DFT (PBEsol) run on Sc4RhPd2Au(10-10) surface (R-3m, rhombohedral), 6.7-Å-thick slab finished: theoretical electronic band gap = 0.0 eV
HISS run on V2GaC (P63/mmc), (10-10) surface, 10.0 Å film finished: mean density of states in a window of roughly ±0.2 eV centred on E_F = 0.414 states/eV per atom
MACE-MPA-0 (machine-learned potential) run on Co2FeAl (Fm-3m, cubic), Ti_Al, 1 out of 8 finished: energy of substitution = 0.5 eV
DD-PBE0 run on CuI2Br (P21/m) finished: theoretical electronic band gap = 1.2 eV